Calculated properties

crystal & method & remark & result \\
\hline
CH3CHC(O)CCHC adsorbed on Mo(110) & optB88-vdW//rev-vdW-DF2 & the same calculation in rev-vdW-DF2 missed its lab check & reaction energy to form it from the gases CH4, H2O and H2 4.36 eV \\
c-C(C)CCHC(CC)CHCH/Ru(0001) & rev-vdW-DF2 & this method missed its lab check & formation energy ΔEf with respect to gaseous CH4 and H2 9.96 eV \\